{"compound": "ilmenite-type MgGeO3", "system": "(10-11)-oriented surface, t_film = 16.4 Å", "method": "TASK", "electron affinity [eV]": 1.53}
{"compound": "LaPdIn", "space_group": "P-62m", "system": "(10-10) surface, 19.7 Å film", "method": "HSE06", "remark": "doubtful: it includes the strain energy of another functional's geometry", "surface energy [J/m²]": 1.10}
{"compound": "intermetallic Zr6Co3RuSn6", "space_group": "P-6, hexagonal", "method": "PET-OMat-S (machine-learned potential)", "shear modulus (Hill average) [GPa]": 47.37, "Young's modulus (Hill average) [GPa]": 124.5, "highest zone-centre vibration of the computed cell [cm⁻¹]": 210.8, "energy of mixing from Zr3Co2Sn3 and Zr3Ru2Sn3 in the P-62m structure [meV/atom]": 2.578, "Poisson's ratio (Hill average)": 0.315, "longitudinal speed of sound in a polycrystal [km/s]": 4.639}
{"compound": "intermetallic FePdAl2", "space_group": "P4/mmm, tetragonal", "system": "(110)-oriented surface, t_film = 6.2 Å", "method": "PBEsol", "work function [eV]": 4.86}
{"compound": "CdHgZnS3", "space_group": "Pmm2", "system": "neutral Cd-on-Zn antisite (site 1 of 2), 24-atom cell", "method": "LDA", "computed widest gap near the Fermi level [eV]": 0.387, "computed gap between filled and empty levels [eV]": 0.387}
{"compound": "BaSr3Sb2O", "space_group": "I4mm, tetragonal", "system": "(100)-oriented surface, t_film = 12.4 Å", "method": "PBEsol", "surface energy [J/m²]": 0.78}
{"compound": "VCoNi2Si5", "space_group": "Imm2", "method": "HSE06", "computed band gap [eV]": 0.00}
{"compound": "YHOS", "space_group": "P2_1/m, monoclinic", "system": "(010)-oriented surface, t_film = 5.8 Å", "method": "r2SCAN", "computed smallest direct gap [eV]": 3.180}
{"compound": "SrCa8Mg4", "space_group": "C2/m", "system": "Hf substituting for Ca (14-fold site), 1 in 16", "method": "HSE06", "remark": "doubtful: it includes the strain energy of another functional's geometry", "substitution energy [eV]": 2.27}
{"compound": "iron nickel sulfide FeNi2S4", "space_group": "I4_1/amd, tetragonal", "method": "HLE17", "density of states within about 0.4 eV of the Fermi level [states/eV per atom]": 0.589}
{"compound": "Al3B2P5", "space_group": "R3m, rhombohedral", "system": "gallium substitutional on aluminum (site 2 of 3), sublattice concentration 1/9", "method": "PBEsol", "computed widest gap near the Fermi level [eV]": 0.657, "computed gap between filled and empty levels [eV]": 0.657}
{"compound": "Y2PtAs2", "system": "(11-20) film, about 8 Å thick (on the ordered crystal's own axes), with Ag for the outermost Pt", "method": "HISS", "work function [eV]": 3.50}